Computed values

DD-r²SCAN run on monoclinic HfO2 (P21/c), C on O's site next to Si on Hf's site, in its lowest form at each charge (remark: not checked against measurements) finished: transition level above valence band (+3/+2) = 3.15 eV, pressure coefficient of the transition level's height above the valence band (+3/+2) = -13 meV/GPa, pressure coefficient of the transition level's depth below the conduction band (+3/+2) = 21 meV/GPa